Calculated properties

| compound | symmetry | case | functional | remark | result | experiment |
|---|---|---|---|---|---|---|
| CrB-type niobium monoboride | - | - | PBEsol | - | DOS near EF (about ±0.2 eV) 0.239 states/eV per atom; mean Fermi speed 5.717 10⁵ m/s; Drude plasma energy ħω_p averaged over directions 4.917 eV; orientationally averaged ρλ figure of merit 13.69 10⁻¹⁶ Ω m² | - |
| body-centered cubic elemental potassium | - | under biaxial strain of -2.4% in the (110) plane | r2SCAN | - | DOS near EF (about ±0.2 eV) 0.699 states/eV per atom; mean Fermi speed 8.930 10⁵ m/s; Drude plasma energy ħω_p averaged over directions 4.285 eV; orientationally averaged ρλ figure of merit 22.52 10⁻¹⁶ Ω m²; strain-induced change in total energy 1.635 meV per atom; half-trace of the in-plane stress tensor (compression negative) -0.157 GPa | unstrained K (Im-3m): plasma energy 3.84 eV (300 K, extrapolated from infrared, Drude fit from infrared) |
| NbRh3 | Pm-3m | - | PBE | - | DOS near EF (about ±0.2 eV) 0.554 states/eV per atom; mean Fermi speed 5.355 10⁵ m/s | - |
| AlCoCu2 | P4mm | - | PBE | - | DOS near EF (about ±0.2 eV) 0.510 states/eV per atom; mean Fermi speed 3.557 10⁵ m/s; DOS spin polarization near EF 10.34 %; highest spin magnetic moment among all atomic sites 0.166 Bohr magnetons | - |
| L10 PdCd | - | - | AM05 | - | DOS near EF (about ±0.2 eV) 0.250 states/eV per atom; mean Fermi speed 10.88 10⁵ m/s | - |
| Lu | P63/mmc | - | r2SCAN | - | DOS near EF (about ±0.2 eV) 1.649 states/eV per atom; mean Fermi speed 3.022 10⁵ m/s; Drude plasma energy ħω_p averaged over directions 4.110 eV; in-plane Drude plasma frequency 3.435 eV; ωp ∥ c 5.204 eV; orientationally averaged ρλ figure of merit 10.12 10⁻¹⁶ Ω m² | - |
| RuCu2Al | F-43m, #216 | - | PBE | doubtful | DOS near EF (about ±0.2 eV) 0.392 states/eV per atom | - |
| RhPtTi2 | P4/mmm | on the lattice of RhPtAl2 | PBE | - | DOS near EF (about ±0.2 eV) 1.313 states/eV per atom; mean Fermi speed 3.380 10⁵ m/s | - |
| AgCuRu | P3m1, #156 | using the AgCuAl cell parameters | WC | - | DOS near EF (about ±0.2 eV) 1.047 states/eV per atom; mean Fermi speed 3.669 10⁵ m/s | - |
| L10 TiGa | - | - | r2SCAN | - | DOS near EF (about ±0.2 eV) 0.601 states/eV per atom; mean Fermi speed 4.772 10⁵ m/s | - |
| NaTl-type LiCd | Fd-3m | - | PBE+D3(BJ) | - | DOS near EF (about ±0.2 eV) 0.320 states/eV per atom; mean Fermi speed 10.53 10⁵ m/s | - |
| L12 MgAg3 | Pm-3m | -2.4% biaxial strain in the (001) plane, other dimensions held | PBEsol | - | DOS near EF (about ±0.2 eV) 0.272 states/eV per atom; mean Fermi speed 12.20 10⁵ m/s; Drude plasma energy ħω_p averaged over directions 8.774 eV; in-plane Drude plasma frequency 8.702 eV; ωp ∥ c 8.918 eV; orientationally averaged ρλ figure of merit 8.312 10⁻¹⁶ Ω m² | - |